| Crystal | Space group | experiment | Functional | Remark | Result |
|---|---|---|---|---|---|
| Hg$_2$Ti$_5$N$_4$ | P-3m1 | - | r²SCAN, with faces that a learned potential relaxed and DFT didn't | - | 5 nm particle formation energy from slabs optimized with a machine learning potential rather than DFT -1.292 eV atom⁻¹ |
| HfO2: monoclinic HfO2 with 2 Ti and 2 H added, and 2 Hf removed, structure fdfa4b | - | - | Our DFT code (PBEsol) | - | ΔE vs. initial structure -1.08 eV |
| Sc$_2$Ru(211) | I4/mcm | - | PBE | - | electron work function 3.50 eV |
| SnSe, doped with 10^16.3 cm⁻³ Na, grown at 400 °C with anion share 1 | - | - | VASP (PBEsol with hybrid band edges) | in holes, at the solubility limit | doping limit in cm⁻³ (log10) 19.78 |
| K$_3$Zn$_2$F$_7$ | I4/mmm | - | r2SCAN | - | largest {hkl} Wulff area fraction 54 %; equilibrium crystal shape (ECS) elongation 1 |
| Ti$_2$Sb | I4/mmm | - | r2SCAN | - | ΔE$_f$ -0.54 eV atom⁻¹ |
| La$_2$AlGe | Pmmn | - | PBE | - | average volume per atom 28.1 Å3/atom |
| cristobalite-like germanium diselenide | I-42d | GeSe2 (phase not stated): formation enthalpy -93.2 kJ/mol (single crystal, 298.15 K, mean of two discrepant calorimetric methods, uncertainty 12 kJ/mol, fluorine combustion) | r²SCAN+rVV10 | - | ΔE$_f$ -0.30 eV atom⁻¹ |
| NiGe2 | Cmce | - | r2SCAN | - | mass density 7.62 g/cm^3; ΔE vs. competing phases 89 meV/atom; atomisation energy per atom 4.22 eV atom⁻¹; Fermi-level density of states 0.37 per eV per atom |
| CoSi2 on Si, type A, Pt first, 2/3 Al in plane 0, doped to 3 × 10²⁰ cm⁻³ | - | - | Our DFT code (PBE) | - | work of separation 2.35 J/m2; E$_F$ depth into the slab bands 0.00 eV; log10 of the p-type specific contact resistivity -9.13 Ω cm² |
| ordered CaTe$_{0.5}$S$_{0.5}$ | R-3m | - | r2SCAN | - | magnetic moment 0.00 μB per atom |
| cadmium pyrophosphate (Cd$_2$P$_2$O$_7$) | C2/m | - | r2SCAN | - | hole self-trapping energy 0.60 eV; STH level depth 2.21 eV |
| InAs with 47% GaAs, doped with 10^18.85 cm⁻³ Be, grown at 900 °C with anion share 0.6 | - | - | VASP (PBEsol with hybrid band edges) | - | log₁₀ of the free-hole density n$_h$ in cm⁻³ 18.85; common logarithm of the compensating charge per cubic centimetre 16.5; solid solubility as log10(atoms/cm³) 19.89; dopant supersaturation -0.477 eV |
| Li$_3$TaS$_4$ | I-42m | - | r²SCAN+rVV10 | - | computed E$_{gap}$ 2.55 eV |
| cubic rubidium magnesium fluoride | - | - | r²SCAN+U, at the ground state's structure | - | estimated E$_{CBM}$ − E_5d for Eu²⁺ 0.71 eV |
| Ru: the Ru(0001) surface with 2 Cl and 1 Cu added, and 1 Ru removed, structure 28303e | - | - | Our DFT code (PBEsol) | - | ΔE vs. initial structure -0.32 eV |